First-principles data

| Formula | Case | Theory | Remark | log10(rate/s⁻¹) at T = 100 °C, vacancy migration by the lowest-barrier single hop, charge +2 | log10(rate/s⁻¹) at T = 250 °C, vacancy migration by the lowest-barrier single hop, charge +2 | log10(rate/s⁻¹) at T = 400 °C, vacancy migration by the lowest-barrier single hop, charge +2 |
|---|---|---|---|---|---|---|
| an O vacancy in amorphous InGaZnO4 of low density (4.75 g/cm³) | mean over sites | HISS + transition-state theory with r²SCAN prefactors | a learned potential made the glass; not checked against measurements | 2.2 | 5.3 | 7.0 |